Calculated properties

At the RPBE//rev-vdW-DF2 level, surface decomposition of CH3CCH* to CH2CCH* + H* on the Al termination of RuAl(100) (remark: not checked against measurements; the program warned about an electronic state) shows a ΔrE for separately adsorbed species of 0.38 eV.
According to r2SCAN on r2SCAN+rVV10 geometries, a surface N atom (bonded to 3 Si; 1.2 Å below the surface's top heavy atom; one of 3 alike) of β-Si3N4(0001) surface with 6.0 OH and 6.0 NH groups per nm² (remark: the surface is metastable, as it has a lower form) has a N Bader charge (ground state) of -2.30 e and an atoms-in-molecules (AIM) charge on N with the core vacancy present and its charge counted of -1.70 e.
At the rev-vdW-DF2//r2SCAN+rVV10 level, the etch step *HfCl + HCl(g) → *HfCl-Cl + H (on 1 O) (HCl splitting its H-Cl bond; once the site has reacted with 1 HCl) on unmodified (-111) face of monoclinic-phase HfO2 (1.31 nm² supercell) (remark: not checked against measurements; a higher saddle may lie on the way; a lower path may exist; other bonds change too; the product isn't quite the equation's; the saddle covers only a later part of the step; the saddle covers only part of the step) shows a transition-state energy relative to the final state, ETS − EFS of 0.28 eV.
According to B2GP-PLYP-D3(BJ)//ωB97X-D3(BJ), gaseous C(OH)2 (name: dihydroxocarbon) (remark: not checked against measurements) has an IP_vert of 9.71 eV, an adiabatic ionisation energy of 8.90 eV, an adiabatic EA with the anion optimized to a complex of weakly interacting fragments of 1.65 eV and a vertical electron detachment energy of the weakly bound anionic fragment complex of 1.14 eV.
At the PBE0-D3(BJ) on r2SCAN+rVV10 geometries level, the reaction P=O + NH3 → P(NH2)-OH of one molecule with one P=O bond in borophosphosilicate glass with three B and two P to 14 Si (modelled as Si28B6P4O75) (at one 1.45 Å bond picked as typical, with the attacked P bonded to O at 1.45, O at 1.57, O at 1.57 and O at 1.60 Å, and the double bond's O to 1 P) (remark: the same calculation in r2SCAN+rVV10 missed its lab check on reaction energies; the glass is a bond-switching model) shows an overall reaction energy from the free gas molecule and guest-free glass to the product (negative if downhill) of 0.68 eV.
According to ωB97M-V//ωB97X-D3(BJ), the gas-phase dissociation AlH2(OMe)⁺ → AlH(OMe)⁺ + H (remark: not checked against measurements) has a 0 K dissociation energy of 0.56 eV.
At the DFT-r2SCAN level, the 11 O atoms (those within 4 Å of the defect) at an O vacancy (charge 0; the missing O was bonded to 2 In and 1 Ga; nearest metals Ga at 1.6 Å, In at 2.2 Å, In at 2.6 Å, Ga at 3.0 Å and In at 3.6 Å) in amorphous InGaO_x (In/Ga = 3/1) (remark: not checked against measurements; a learned potential made the glass) shows an initial-state ⟨EB(defect) − EB(no defect)⟩ for the O 1s level of the same atoms of -0.08 eV.
At the transition-state theory on HSE06-D3(BJ)//r2SCAN+rVV10 level, B2H6 adsorbed on amorphous SiO2 with 4.1 OH per 100 Å² of surface (surface cell area 1.45 nm²) (remark: not checked against measurements; one patch of a glass that a learned potential made; the slab has a lower form) shows an Arrhenius activation energy for molecular desorption (250 °C) of 0.34 eV, a log10 of the first-order rate constant for molecular desorption in s⁻¹ at 150 °C of 10.5, a log10 of the first-order rate constant for molecular desorption in s⁻¹ at 250 °C of 11.3, a log10 of the first-order rate constant for molecular desorption in s⁻¹ at 350 °C of 11.8 and a log10 of the first-order rate constant for molecular desorption in s⁻¹ at 450 °C of 12.2.